## BaMgAg in P4/nmm, neutral Ag vacancy, 24-atom cell, from the pure elements
HSE06 results
remark: doubtful: it includes the strain energy of another functional's geometry
formation energy: 0.9 eV

## Au5Ag in Amm2, neutral Ag vacancy, 36-atom cell, Ag-rich
HSE06 results
remark: doubtful: it includes the strain energy of another functional's geometry
formation energy: 0.8 eV

## C1 Ge5 in P-3m1, neutral germanium self-interstitial (Geᵢ), 36-atom cell, Ge-rich
SCAN+rVV10 results
remark: doubtful: it includes the strain energy of another functional's geometry
formation energy: 1.2 eV

## Cu3 Mg4 Rh1 in P4/mmm, neutral hydrogen at an interstitial site (Hᵢ), 32-atom cell, from the pure elements
AM05 results
remark: doubtful: it includes the strain energy of another functional's geometry
formation energy: -0.1 eV